Simulation summary

## Ga2SeS (R3m), sheet, 2 layers
DFT (LDA) results
remark: doubtful
EA: 3.93 eV

## TaVB3 (Cmcm)
DFT-PBEsol results
θD from the mean sound velocity: 779.9 K

## CsScCdCl6 (P312)
r²SCAN+SOC results
remark: doubtful
electron effective mass: 1.91 m₀

## V7Ge (Pm-3)
DFT (LDA) results
density of states within about 0.4 eV of the Fermi energy: 1.069 states/eV per atom

## Ru3Co2 (P-3m1)
DFT-PBEsol results
a: 2.633 Å
lattice parameter c: 20.36 Å
density ρ: 11.44 g cm⁻³
nearest-neighbor distance averaged over all atoms: 2.520 Å
min. internuclear distance: 2.425 Å

## Ca4Al6O13 (I-43m), point defect H_O (3-fold site), 1 in 26
DFT-HSE06 results
remark: doubtful
net magnetic moment of the simulation cell (spin only): 0.000 μ_B
maximum local spin moment: 0.000 μ_B

## VO2 (I4/m), (100) surface plane, 15.0 Å film
HSE03 results
remark: doubtful
EA: 6.21 eV

## ScZrRu2 (Fm-3m), neutral point defect Ru_Zr, 32-atom cell, from the pure elements
PET-MAD-S 1.6 (machine-learned potential) results
E_form: 2.55 eV